DFT (PBEsol) predicts that L21 HfNi2Al has a mean density of states in a window of roughly ±0.2 eV centred on EF of 0.706 states/eV per atom, an average band velocity magnitude at EF of 3.826 10⁵ m/s, a polycrystalline shear modulus in the Voigt-Reuss-Hill approximation of 52.71 GPa, an isotropic Young's modulus in the Voigt–Reuss–Hill (VRH) scheme of 143.7 GPa, a C11 of 237.4 GPa and a C12 of 143.0 GPa.